Calculated properties

According to SCAN, Zn3Al [P-6m2] has a density of states within about 0.2 eV of the Fermi energy of 0.353 states/eV per atom.
According to SCAN, NiLa3O [Pm-3m] has a density of states within about 0.2 eV of the Fermi energy of 1.185 states/eV per atom.
At the PBEsol+SOC level, hexagonal VIrPd [P63/mmc] shows a density of states within about 0.2 eV of the Fermi energy of 1.172 states/eV per atom.
According to PBEsol, La3YSb4 [Cmmm] has a density of states within about 0.2 eV of the Fermi energy of 0.146 states/eV per atom, a modulus of rigidity (Hill average) of 31.81 GPa, a modulus of elasticity (Hill average) of 80.87 GPa, an isotropic Poisson ratio (VRH) of 0.271, a polycrystalline longitudinal sound velocity of 3.987 km s⁻¹ and a polycrystalline transverse sound velocity of 2.234 km s⁻¹.
At the PBEsol level, orthorhombic ScPdGa [Cmcm] shows a density of states within about 0.2 eV of the Fermi energy of 0.445 states/eV per atom, a modulus of rigidity (Hill average) of 49.14 GPa, a modulus of elasticity (Hill average) of 129.4 GPa, a polarization-averaged intraband plasma energy of 3.674 eV, a (ρλ)_avg over directions of 18.77 10⁻¹⁶ Ω m² and an isotropic Poisson ratio (VRH) of 0.317.
At the MS-B86bl level, orthorhombic ordered Al0.5In0.5Sc [Pmmm] (using the MgSc2In cell parameters) shows a density of states within about 0.2 eV of the Fermi energy of 0.856 states/eV per atom and an average band velocity magnitude at EF of 2.793 10⁵ m/s.
At the r2SCAN level, tetragonal NbMo5Ir2 [P-4m2] shows a density of states within about 0.2 eV of the Fermi energy of 1.056 states/eV per atom.
According to rVV10, orthorhombic RhTe5 [Cmmm] (at 1.5 GPa) has a density of states within about 0.2 eV of the Fermi energy of 0.525 states/eV per atom.
According to PBEsol, orthorhombic AlMo5 [Cmmm] has a density of states within about 0.2 eV of the Fermi energy of 0.648 states/eV per atom, a modulus of rigidity (Hill average) of 96.90 GPa, a modulus of elasticity (Hill average) of 256.1 GPa, an isotropic Poisson ratio (VRH) of 0.321, a polycrystalline longitudinal sound velocity of 6.311 km s⁻¹ and a polycrystalline transverse sound velocity of 3.239 km s⁻¹.
According to PBEsol, orthorhombic Nb2PtAu [Cmmm] has a density of states within about 0.2 eV of the Fermi energy of 0.647 states/eV per atom, an average band velocity magnitude at EF of 5.112 10⁵ m/s, a modulus of rigidity (Hill average) of 101.8 GPa, a modulus of elasticity (Hill average) of 266.0 GPa, a polarization-averaged intraband plasma energy of 6.161 eV and a (ρλ)_avg over directions of 8.623 10⁻¹⁶ Ω m².
According to SCAN+rVV10, trigonal Rh2In3 [P-3m1] (-2.4% [0001] uniaxial strain) has a density of states within about 0.2 eV of the Fermi energy of 0.623 states/eV per atom, a strain energy per atom of 9.447 meV/atom and a longitudinal stress in uniaxial tension (+) or compression (−) of -6.252 GPa.
According to r2SCAN, orthorhombic Y2HfNiCu2Al3 [Amm2] has a density of states within about 0.2 eV of the Fermi energy of 0.689 states/eV per atom.
At the HISS level, tetragonal Ti4CdAg [P4/mmm] shows a density of states within about 0.2 eV of the Fermi energy of 0.399 states/eV per atom.
At the r2SCAN level, hexagonal silicon carbide [P63/mmc] shows a density of states within about 0.2 eV of the Fermi energy of 0.088 states/eV per atom and a ΔE relative to P63mc of 860.6 meV/atom.
At the AM05+SOC level, hexagonal FeNi5 [P-6m2] shows a density of states within about 0.2 eV of the Fermi energy of 1.476 states/eV per atom, a maximum local spin moment of 2.431 Bohr magnetons and a maximum on-site orbital magnetic moment (absolute value) of 0.066 Bohr magnetons.
At the r²SCAN+SOC level, Zr4CN2 [I4/mmm] shows a density of states within about 0.2 eV of the Fermi energy of 0.494 states/eV per atom.
At the HSE06 level, HfNb2Mo3 [Cmmm] (on the lattice of TaNb2Mo3) shows a density of states within about 0.2 eV of the Fermi energy of 0.699 states/eV per atom.
According to rMS-RPBEl, rhombohedral Sc4Au3In [R-3m] (at 4.5 GPa) has a density of states within about 0.2 eV of the Fermi energy of 0.639 states/eV per atom.
According to PBEsol, hexagonal Ti6HfAl [P-6m2] (biaxially strained by +1% in the (0001) plane) has a density of states within about 0.2 eV of the Fermi energy of 0.918 states/eV per atom, a strain energy per atom of 2.355 meV/atom and a ⟨σ∥⟩ (tension positive) of 2.049 GPa.
According to LDA, cubic MgScPtRh [F-43m] (remark: doubtful) has a density of states within about 0.2 eV of the Fermi energy of 0.418 states/eV per atom.
At the MS0 level, tetragonal Ti2Bi [I4/mmm] (+3% (100) biaxial strain, out-of-plane dimension fixed) shows a density of states within about 0.2 eV of the Fermi energy of 1.087 states/eV per atom.
According to HSE06, hexagonal PtPd [P-6m2] has a density of states within about 0.2 eV of the Fermi energy of 1.254 states/eV per atom and an average band velocity magnitude at EF of 3.903 10⁵ m/s.
At the HSE06 level, tetragonal ZrNi2Si2 [I4/mmm] (biaxially strained by -1.2% in the (001) plane) shows a density of states within about 0.2 eV of the Fermi energy of 0.380 states/eV per atom, a strain energy per atom of 2.765 meV/atom and a ⟨σ∥⟩ (tension positive) of -2.930 GPa.
According to HISS, Ca2Ir3Si [R-3m] has a density of states within about 0.2 eV of the Fermi energy of 0.412 states/eV per atom.